Computed values

We ran rev-vdW-DF2 on an ordered monolayer of the thiol C11H24S (R-SH → RS* + ½ H2, R = undecyl) on clean Cu(111) single-crystal surface (molecules packed at 3.64 per nm², 1 to a cell) (remark: this kind of calculation missed its lab check; without the metal adatoms that real thiolates bind) and found that its monolayer thickness (top atom of the uncoated surface to top atom of the molecules, excluding H) is 10.4 angstrom.
We ran rev-vdW-DF2 on an ordered monolayer of the silanetriol C2H8O3Si (O-H* + R-Si(OH)3 → O-Si(OH)2R* + H2O, R = ethyl) on (0001) surface of β-Si$_{3}$N$_{4}$ with OH and NH coverages of 6.0 and 6.0 nm⁻² (molecules packed at 2 per nm², 1 to a cell) (remark: this kind of calculation missed its lab check; the silanes aren't cross-linked) and found that its monolayer thickness (top atom of the uncoated surface to top atom of the molecules, excluding H) is 2.7 angstrom.
When an ordered monolayer of the thiol C4H10S (R-SH → RS* + ½ H2, R = butyl) on clean Co(0001) single-crystal surface (molecules packed at 5.44 per nm², 2 to a cell) is calculated with rev-vdW-DF2 (remark: this kind of calculation missed its lab check), the monolayer thickness (top atom of the uncoated surface to top atom of the molecules, excluding H) is 6.6 angstrom.
We ran rev-vdW-DF2 on an ordered monolayer of the phosphonic acid C6H2F5O3P (R-PO(OH)2 → RPO3H* + H*, R = pentafluorophenyl, H* on a surface anion) on bare Cu2O(111) (3.23 molecules per nm², 2 per cell) (remark: this kind of calculation missed its lab check; a non-stoichiometric surface may be more stable; includes a rearrangement of the surface) and found that its monolayer thickness (top atom of the uncoated surface to top atom of the molecules, excluding H) is 7.1 angstrom.